formula & space group & theory & bulk modulus [GPa] \\
\hline
B$_{6}$NP$_{5}$ & Pmm2 & GFN1-xTB (tight binding) & 183 \\
SnGe$_{3}$Si$_{2}$N$_{8}$ & R3m & PET-OMat-S (machine-learned potential) & 224 \\
Cu$_{3}$Al & P6$_{3}$/mmc & DFT-r2SCAN & 152 \\
Ga$_{6}$P$_{5}$Sb & P3m1 & GFN1-xTB (tight binding) & 67 \\
Fe7CoN2 & I4/mmm & DFT-PBEsol & 217 \\
Ti4Mn & I4/m & DFT-PBEsol & 134 \\
Ba$_{2}$Ca$_{3}$Ge & R$\bar{3}$m & PET-MAD-S 1.6 (machine-learned potential) & 16 \\
Al$_{4}$GaN$_{5}$ & Immm & DFT-PBEsol & 257 \\
Ni$_{4}$HgSb & C2/m & DFT-PBEsol & 168 \\
Mg$_{2}$ScWO$_{6}$ & R3 & DFT-PBEsol & 170 \\
GaAlAsSb & P3m1 & PET-OMAD-S (machine-learned potential) & 55 \\
BaAg$_{2}$Ga$_{3}$ & P6/mmm & DFT-PBEsol & 66 \\
V$_{6}$WPt & I4/mmm & DFT-PBEsol & 236 \\
YZrPtPd & F-43m & vdW-DF2 & 108 \\
InAl3AsSb3 & R3m & DFT-PBEsol & 54 \\
Li$_{2}$Ni$_{4}$As$_{3}$P & Amm2 & DFT-PBEsol & 99 \\
AlB$_{4}$P$_{5}$ & R3m & PET-OMat-S (machine-learned potential) & 124 \\
Ni$_{4}$AuCuSn$_{2}$ & Amm2 & SevenNet-l3i5 (machine-learned potential) & 139 \\
V$_{4}$SnTe$_{8}$ & F$\bar{4}$3m & DFT-PBEsol & 55 \\
Ba$_{2}$Pd$_{3}$Ga & Pmm2 & DFT-PBEsol & 57 \\
TiPt$_{4}$Al & Cmmm & MACE-MPA-0 (machine-learned potential) & 205 \\
SnPtS$_{2}$Se$_{2}$ & P$\bar{3}$m1 & rev-vdW-DF2 & 42 \\
CsLiZrBr$_{4}$Cl$_{2}$ & C2 & PET-MAD-S 1.6 (machine-learned potential) & 12 \\
LaLuZrGa$_{2}$ & I$\bar{4}$m2 & DFT-HSE06 & 68 \\
ZnCd$_{3}$As$_{4}$P$_{4}$ & P1 & PET-MAD-S 1.6 (machine-learned potential) & 43 \\
ZnGeSe2 & P3m1 & rev-vdW-DF2 & 49 \\
LiNbRhIn & F$\bar{4}$3m & PET-MAD-S 1.6+D3(BJ) (machine-learned potential) & 147 \\
In$_{3}$GaAlAs$_{5}$ & R3m & DFT-PBEsol & 60 \\
TaPt$_{2}$S$_{3}$Te$_{2}$Se & Cm & rVV10 & 44 \\
Cu$_{2}$ZnCl$_{4}$ & P$\bar{4}$2m & DFT-PBEsol & 30 \\
V$_{6}$WMo & Amm2 & DFT-PBEsol & 222 \\
SrPdAuAg & I$\bar{4}$m2 & PET-MAD-S 1.6 (machine-learned potential) & 71 \\